DFT results

Formula  Symmetry  System  Theory  Remark  Result
L12 Pt3Sn  -  substitutional germanium on the tin site (Ge(Sn)), on 1 of 8 sublattice sites  PET-OMat-S (machine-learned potential)  -  substitution energy 0.71 eV
rhombohedral Co2IrSc4  R-3m  substitutional zinc on the cobalt site (Zn(Co)), on 1 of 8 sublattice sites  r2SCAN+rVV10  -  density of states within about 0.4 eV of the Fermi level 0.553 states/eV per atom
orthorhombic O3VZn (001)  Pnma  10.1 Å thick layer  r2SCAN meta-GGA  -  work function 4.99 eV
Cd3ZnTe4  P-4m2  Au substituting for Cd (site 1 of 2), 1 in 12  SOGGA  -  calculated widest gap near the Fermi level 0.444 eV; calculated gap between filled and empty levels 0.000 eV
Hf5ZrFe2  Cm  -  SevenNet-0 (machine-learned potential)  -  shear modulus (Hill average) 11.80 GPa; Young's modulus (Hill average) 34.02 GPa; highest zone-centre vibration of the computed cell 194.0 cm⁻¹; energy of mixing from Zr3Fe and Hf3Fe in the Cmcm structure -0.072 meV/atom; Poisson's ratio (Hill average) 0.442; longitudinal speed of sound in a polycrystal 3.117 km/s
cubic AgCl6Fr2Sb  Fm-3m  neutral chlorine self-interstitial (Cl(i)), 30-atom simulation cell  HSE06 hybrid DFT  -  largest shift of a host atom 0.718 Å
rhombohedral ErSe2Tl  R-3m  -  r2SCAN meta-GGA  -  magnetic moment 0.75 μB/atom
monoclinic AlGaMgS2Se2  C2  -  HSE06 hybrid DFT  -  density 3.429 g/cm³; mean distance to the nearest neighbour 2.329 Å; lattice constant a 7.898 Å; lattice constant b 10.42 Å; lattice constant c 5.581 Å; β of the conventional cell 133.7 °
geikielite (MgTiO3)  R-3  Zr substituting for Ti, 1 in 8  r2SCAN meta-GGA  -  lattice constant a 5.091 Å; lattice constant c 13.91 Å; mean distance from the doped site to its 6 nearest neighbours 2.094 Å; change in volume per atom 1.706 %
orthorhombic NO3Sr2Ta  Cmcm  -  HSE06 hybrid DFT  -  lattice constant a 12.45 Å; lattice constant b 5.780 Å; lattice constant c 5.720 Å
PtCu6  R-3m  -  r2SCAN meta-GGA  -  volume 12.1 Å³/atom
BaRu2Ge2  Fddd  neutral Ru interstitial, 30-atom cell, from the pure elements  vdW-DF3-opt2  doubtful: it includes the strain energy of another functional's geometry  formation energy 2.60 eV
orthorhombic Au2Co3Mn2NNi  Fmm2  -  OFR2  doubtful: it includes the strain energy of another functional's geometry  formation energy -0.08 eV/atom
tetragonal Hf2PtSi2  P4/mbm  neutral platinum on the hafnium site (Pt(Hf)), supercell size: 40 atoms, reference: pure elements  DFT (PBEsol)  -  formation energy 1.73 eV
orthorhombic Al5Co5Ga  Imm2  -  r2SCAN meta-GGA  -  calculated band gap 0.00 eV
monoclinic AsIn5NP3 (010)  Cm  6.1 Å thick layer  DFT (PBEsol)  -  ionization potential 5.13 eV